At the r²SCAN+D3(BJ)-ATM level, Hf2TaSe4Te2 (P3m1, No. 156) shows a formation energy from the elements of -1.13 eV/atom.
According to HSEsol+SOC, ZrIrCu (Cmcm, No. 63) has a mean atomic volume of 16.0 Å³ per atom.
At the r²SCAN level, WSi2C3 (P3m1) shows a density of states within about 0.2 eV of the Fermi energy of 0.246 states/eV per atom, an unscreened plasma energy averaged over polarisation directions of 2.790 eV, a Drude plasma frequency for light polarized in the basal plane of 3.180 eV, an intraband plasma frequency ωp (E ∥ c) of 1.766 eV, a direction-averaged ρλ of 24.22 10⁻¹⁶ Ω m² and an ab-plane ρ × λ of 19.04 10⁻¹⁶ Ω m².
At the PBEsol+DMFT level, Rb2LiRhBr6 (P-3m1, No. 164) (uniaxial strain ε = +1% along [11-20]) shows a computed VBM–CBM gap of 1.20 eV.
According to AM05, AuFeI4 (I-4, No. 82) (remark: not the ground state) has a mean atomic volume of 35.8 Å³ per atom.
At the HSE06 level, Mo4Sn3PbO16 (R3, No. 146) shows a formation energy from the elements of -1.75 eV/atom.
At the HSE06 level, Al3P2Sb (P3m1, No. 156) (uniaxial strain ε = -1.6% along [11-20]) shows a computed Eg (direct) of 1.373 eV.
According to LDA, TaAs2 (P6222, No. 180) has a formation energy from the elements of -0.18 eV/atom.